First-principles data

Calculations on trigonal Th2N2S in No. 164 with PBE yield an E_f of -2.0 eV atom⁻¹. With r2SCAN+rVV10, we obtain for trigonal GaCdRh4Ba2 in No. 164 an E_f of -0.3 eV atom⁻¹. With PBE, we obtain for TiMoS2 in P-3m1 an E_f of -0.9 eV atom⁻¹. Calculations on orthorhombic TiLiCl3 in No. 21 with r2SCAN+U+rVV10 yield an E_f of -1.9 eV atom⁻¹.